Y₂ScSi₂ (P4/mbm, no. 127), ion: N, by: interstitial, directions: 1; r2SCAN (on a learned potential's structures, which DFT didn't relax again where its forces were small, with any size correction from that potential's own relaxations); migration barrier for interstitial N along the easiest path: 2.61 eV